{"compound": "Q³ α-cristobalite SiO2(101) surface (4.9 SiOH nm⁻²)", "system": "band of the skeletal bend at Hf bonded to three N and two O (mixed with the skeletal bend at N bonded to two C and Hf; torsion of CH3 bonded to N; one mode per cell) at the reacting site after the step O-H* + Hf(NEtMe)4 → O-Hf(NEtMe)3* + HNEtMe, A_cell = 1.6 nm²", "method": "r²SCAN+rVV10", "remark": "not checked against measurements; the product may have lower forms; less sure, as it couples to atoms that were held", "surface-normal component of the infrared intensity per cell [km/mol]": 3.6}
{"compound": "Si(100)-(2×1):H with one H bonded to each Si of every dimer", "system": "band of the N-C stretch of CH2 bonded to C and N (mixed with the rock of CH3 bonded to C; C-C stretch of CH3 bonded to C; the lower in wavenumber of 2 such; one mode per cell) at the reacting site after the step Si-H* + Hf(NEtMe)4 → Si-Hf(NEtMe)3* + HNEtMe, A_cell = 1.2 nm²", "method": "GGA-PBEsol", "remark": "not checked against measurements; the product may have lower forms", "surface-normal component of the infrared intensity per cell [km/mol]": 0.1}